DFT results

Q: What does LDA give for tetragonal RuCoNiAl3 (space group P4mm) (-1% (001) biaxial strain)?
A: The electronic density of states near the Fermi level (within about 0.2 eV) is 0.393 states/eV per atom, the energy relative to the unstrained structure is 2.668 meV atom⁻¹ and the mean in-plane stress (negative in compression) is -3.658 GPa.

Q: What does PBEsol give for hexagonal NbNiCuAl (space group P63mc)?
A: The electronic density of states near the Fermi level (within about 0.2 eV) is 0.515 states/eV per atom, the G_VRH is 88.91 GPa, the Young's modulus (Voigt–Reuss–Hill average) is 229.2 GPa, the C11 is 296.1 GPa, the C12 is 123.8 GPa and the C13 is 115.2 GPa.

Task: estimate the v2-sregTM result for Ca3InO (space group Pm-3m).
Answer: electronic density of states near the Fermi level (within about 0.2 eV) 0.685 states/eV per atom

Q: What does SG4 give for tetragonal La4SnSe3 (space group I4/mmm) (+0.8% axial strain in the [100] direction)?
A: The electronic density of states near the Fermi level (within about 0.2 eV) is 0.441 states/eV per atom, the energy relative to the unstrained structure is 0.900 meV atom⁻¹ and the applied uniaxial stress (σ > 0 for tension) is 1.269 GPa.

Task: estimate the OFR2 result for orthorhombic HfWSi (space group Ima2).
Answer: electronic density of states near the Fermi level (within about 0.2 eV) 0.508 states/eV per atom

Q: What does PBEsol give for TiHf2NbC4 (space group Pmm2)?
A: The electronic density of states near the Fermi level (within about 0.2 eV) is 0.239 states/eV per atom, the G_VRH is 197.6 GPa, the Young's modulus (Voigt–Reuss–Hill average) is 476.7 GPa, the Poisson's ratio νH in the Hill approximation is 0.206, the longitudinal sound velocity vl (polycrystalline) is 7.311 km/s and the S-wave velocity of the polycrystalline material is 4.449 km/s.

Task: estimate the LDA result for tetragonal TiW (space group P4/nmm).
Answer: electronic density of states near the Fermi level (within about 0.2 eV) 1.444 states/eV per atom and average vF 3.390 10⁵ m/s

Q: What does HSE06 give for orthorhombic Pt2B (space group Pnnm)?
A: The electronic density of states near the Fermi level (within about 0.2 eV) is 0.177 states/eV per atom.

Task: estimate the HSE06 result for tetragonal CaAu2GaAl (space group I-4m2) (constrained to the CaZn2GaAl lattice).
Answer: electronic density of states near the Fermi level (within about 0.2 eV) 0.421 states/eV per atom

Q: What does vdW-DF3-opt2 give for Ta2WNb3 (space group Amm2)?
A: The electronic density of states near the Fermi level (within about 0.2 eV) is 1.202 states/eV per atom.

Q: What does AM05 give for trigonal Ga2Al2N3P (space group P3m1) (uniaxial strain ∥ [1-100]: +2.4%, transverse dimensions constant)?
A: The electronic density of states near the Fermi level (within about 0.2 eV) is 0.056 states/eV per atom.

Q: What does MS-B86bl give for hexagonal NiCo2SiGe (space group P-6m2)?
A: The electronic density of states near the Fermi level (within about 0.2 eV) is 0.866 states/eV per atom.